compound & space group & system & theory & remark & result \\
\hline
W3MoS3Se5 & P3m1 & neutral Se vacancy (site 5 of 5), 36-atom cell, from the pure elements & rev-vdW-DF2 & - & defect formation energy 2.77 eV \\
GaZnTi$_{6}$ & Pm-3 & Ge$_{\mathrm{Ga}}$, on 1 of 4 sublattice sites & TM & - & density of states within about 0.4 eV of the Fermi level 1.202 states/eV per atom \\
Pt$_{8}$Mn & I4/mmm & - & MS-PBEl & - & density of states within about 0.4 eV of the Fermi level 1.079 states/eV per atom; spin polarisation near the Fermi level 20.73 %; largest spin moment on one atom 3.903 μB \\
Cu$_{2}$GeSSe$_{2}$ & Cmc2$_{1}$ & - & vdW-DF2 & doubtful: the gap is so narrow that the bands may be crossed or inverted & calculated band gap 0.11 eV \\
Cu$_{9}$Ag(100) & Cmmm & film thickness 5.5 Å & hybrid DFT (HSE06) & - & calculated band gap 0.00 eV \\
LaPd4AlIn & I-4m2 & - & DFT (r2SCAN) & - & density of states within about 0.4 eV of the Fermi level 0.411 states/eV per atom; energy of mixing from LaPd4In2 and LaPd4Al2 in the I4/mmm structure 14.76 meV/atom \\
LaScAl2 & P4/mmm & (110) surface, 12.5 Å film & PET-OMat-S (machine-learned potential) & - & surface energy 1.00 J/m2 \\
Mg3TiNi4 & P4/mmm & (110) surface, 6.3 Å film & hybrid DFT (HSE06) & doubtful: it includes the strain energy of another functional's geometry & surface energy 1.46 J/m2 \\
MoWTaSi$_{6}$ & I4mm & neutral Ta$_{\mathrm{W}}$, 36-atom simulation cell, with respect to the elemental phases & PET-OMAD-S (machine-learned potential) & - & defect formation energy -0.07 eV \\
Fr$_{2}$Se & - & film with its surfaces parallel to the (110) planes, t ≈ 15 Å, outermost Fr atoms replaced with Rb & TM & - & ionization energy 3.36 eV \\
RuV$_{3}$(110) & Fm-3m & film thickness 4.2 Å & DFT (PBEsol) & doubtful & density of states within about 0.2 eV of the Fermi level 1.026 states/eV per atom \\
Rh$_{6}$IrFe$_{2}$ & C2/m & - & DFT (PBEsol) & - & net moment 0.59 μB/atom \\
Ga$_{2}$Zn$_{2}$Pt$_{2}$Mg & R-3m & Pd$_{\mathrm{Pt}}$, on 1 of 8 sublattice sites & DFT (PBEsol) & - & density of states within about 0.4 eV of the Fermi level 0.261 states/eV per atom \\
AgPt$_{3}$Sc$_{4}$ & R-3m & neutral V$_{\mathrm{Pt}}$ (14-fold site), 32-atom simulation cell, with respect to the elemental phases & PET-OMat-S (machine-learned potential) & - & defect formation energy 2.70 eV \\
InZnAsSe(11-20) & R3m & film thickness 4.2 Å & r2SCAN+SOC & - & electron affinity 3.40 eV \\
MnCo & Pmma & (100) surface, 7.8 Å film & hybrid DFT (HSE06) & - & work function 5.03 eV \\